Formula, System, Theory, Remark, Mean bond length of F bound to 3 cations (inside the film) [Å], Mean Bader charge of F bound to 3 cations (inside the film) [e]
"free-standing Hf0.5Zr0.5O2 slab (parent phase: monoclinic P21/c, orientation: (111), cation layers: 3)", "Hf and Zr on alternate atomic planes, top and bottom surfaces each with 4 × (2 F in place of one O) per 49 Å² cell", r2SCAN+rVV10, not checked against measurements, 2.26, -0.80
"free-standing ZrO2 slab (parent phase: monoclinic P21/c, orientation: (-111), cation layers: 8)", "4 O removed per 44 Å² of each surface, with 2 F added in place of each", r2SCAN+rVV10, not checked against measurements, 2.30, -0.80